DFT results

## rhombohedral Ga3Al2O6(AsO4) [R-3]
r2SCAN+rVV10 results
shear modulus: 80 GPa
Young's modulus: 203 GPa

## (11-22) trigonal LaHfSbO6 surface [P312]
r²SCAN results
surface energy: 1.13 J/m2